Simulation summary

| Compound | Symmetry | Case | Theory | Computed min. direct gap [eV] | measured |
|---|---|---|---|---|---|
| barium lanthanum tantalum oxide Ba2LaTaO6 | R-3 | - | DFT-PBEsol | 3.814 | - |
| ordered WS1.75Se0.25 | Pm | -2.4% biaxial strain in the (001) plane, other dimensions held | PBE+D3(BJ) | 1.170 | - |
| WO2Br2 | Pmma | -1% uniaxial strain along [100] | rev-vdW-DF2 | 0.838 | - |
| barium aluminum titanium oxide BaAl2TiO6 | P4/mmm | - | DFT-PBEsol | 0.838 | - |
| SrCd3F8 | Pm-3m | - | DFT-PBE | 3.411 | - |
| PbZnSeTe | R3m | - | DFT-PBE | 0.872 | - |
| zinc-blende BeSe | F-43m | - | DFT-HSE06 | 5.551 | smallest direct gap = 5.5 eV (zincblende, direct gap at zone centre) |
| zinc gallium sulfide ZnGa2S4 | P-42m | - | HSE06@PBE | 3.208 | - |